DFT results

[HSE06 hybrid DFT] ZB GaAs, O–Mg defect pair (O(As)–Mg(Ga)), in its lowest form at each charge (remark: a charge isn't stable at this strain): transition level above the valence band top at a hydrostatic volume change of +1.5% (0/-1) = 1.248 eV, transition level above the valence band top at +2% biaxial strain in the (001) plane in the most favourable orientation (0/-1) = 1.099 eV
[HSE06 hybrid DFT] cuprite Cu2O, Zn–Na defect pair (Zn(Cu)–Na(Cu)), in its lowest form at each charge (remark: the supercell may bias an open shell's anisotropy; its two charges lie on unlike sites or axes; not checked against measurements): transition level above the valence band top at a hydrostatic volume change of +1.5% (+1/0) = 1.453 eV, transition level above the valence band top at -2% biaxial strain in the (001) plane in the most favourable orientation (+1/0) = 1.377 eV, transition level above the valence band top at +2% biaxial strain in the (001) plane in the most favourable orientation (+1/0) = 1.339 eV, transition level above the valence band top at -1% strain under uniaxial stress along [110] in the most favourable orientation (+1/0) = 1.435 eV, transition level above the valence band top at +1% strain under uniaxial stress along [110] in the most favourable orientation (+1/0) = 1.438 eV